Calculated properties

TiSi17N24 (#6) by DFT (r2SCAN) -> E_f -1.28 eV/atom
GaCu2Mg (#225) by DFT (PBE) -> E_f -0.14 eV/atom
Sb2O3 (#36) by r2SCAN+rVV10 -> E_f -1.43 eV/atom; vs experiment: Sb4O6 (senarmontite, Fd-3m): formation enthalpy -1400 kJ/mol (298 K)
Sn2SeI2 (#166) by rev-vdW-DF2 -> E_f -0.49 eV/atom
B8 BaO by DFT (r2SCAN) -> E_f -2.64 eV/atom; vs experiment: BaO (Fm-3m): formation enthalpy -548 kJ/mol (298.15 K)
LaPbO2Cl (#63) by DFT (r2SCAN) -> E_f -2.56 eV/atom
VK3O4 (#198) by r2SCAN+rVV10 -> E_f -2.39 eV/atom
Hg6B3O10As (#146) by DFT (PBEsol) -> E_f -1.24 eV/atom
Li9Y (R-3m) by DFT (r2SCAN) -> E_f 0.06 eV/atom
KCs2GeF7 (#127) by DFT (r2SCAN) -> E_f -2.95 eV/atom
Ge3SeS2 (#36) by DFT (r2SCAN) -> E_f -0.23 eV/atom
TlAsTe2 (#166) by DFT (r2SCAN) -> E_f -0.12 eV/atom